Compound  Symmetry  System  Functional  Result
Sc2Cu2Zn3  C2/m  -  r2SCAN meta-GGA  enthalpy of formation -0.33 eV per atom
tetragonal NbPd7 (100)  I4/mmm, no. 139  7.8 Å slab  DFT (PBEsol)  surface energy γ 2.07 J/m²
monoclinic Ba2SnBi2  C2/m, no. 12  -  PET-OMat-S+D3(BJ) (machine-learned potential)  mean atomic volume 38.7 Å³/atom
monoclinic Hf6FeNi  C2/m, no. 12  neutral Hf vacancy (V_Hf) (12-fold site), vs. pure elements, 32 atoms/cell  r2SCAN meta-GGA  formation energy E_f 2.79 eV